DFT results

At the DFT-PBEsol level, trigonal Hf1 N3 Ta2 [P-3m1] (remark: doubtful: it includes the strain energy of another functional's geometry) shows a formation energy of -1.56 eV/atom. According to PET-OMAD-S (machine-learned potential), trigonal Au1 Cu1 Sn2 [P-3m1] has a formation energy of -0.15 eV/atom. According to PET-OMAD-S (machine-learned potential), tetragonal Br1 Cl1 Rb2 [P4/mmm] has a formation energy of -1.87 eV/atom. According to PET-OMAD-S (machine-learned potential), trigonal Ba1 Hg1 Sb2 Sr1 [P3m1] has a formation energy of -0.79 eV/atom. According to DFT-PBE, rhombohedral Ag4 Ga1 Mn2 Si1 [R-3m] has a formation energy of 0.20 eV/atom. At the SevenNet-l3i5 (machine-learned potential) level, tetragonal Ba3 Mg1 O1 P2 [P4/mmm] shows a formation energy of -1.26 eV/atom. At the PW91 level, tetragonal Au1 Br4 Li3 [I4/mmm] (remark: doubtful: it includes the strain energy of another functional's geometry) shows a formation energy of -1.21 eV/atom. According to SCAN, rhombohedral Al1 In1 Mg1 O4 [R3m] (remark: doubtful: it includes the strain energy of another functional's geometry) has a formation energy of -2.73 eV/atom. According to DFT-PBEsol, tetragonal Pb3 Se7 Zr2 [I4/mmm] has a formation energy of -0.67 eV/atom. According to SCAN, trigonal Ge1 Pb3 Sn2 [P3m1] (remark: doubtful: it includes the strain energy of another functional's geometry) has a formation energy of 0.11 eV/atom. At the DFT-r2SCAN level, monoclinic La1 O8 Ta2 Y1 [P2] (remark: doubtful: it includes the strain energy of another functional's geometry) shows a formation energy of -3.57 eV/atom. At the DFT (LDA) level, trigonal C4 Ge2 Hf3 Si3 [P3m1] (remark: doubtful: it includes the strain energy of another functional's geometry) shows a formation energy of 0.04 eV/atom.